Within r2SCAN+rVV10, a C12As4N12BrF31(100) slab (space group P1, no. 1) is found to have an E_surf of 0.11 J m⁻².
Within r2SCAN+U, AuGe7V16O48 (space group P1, no. 1) is found to have an E_hull (compound itself excluded from the hull) of 79 meV per atom.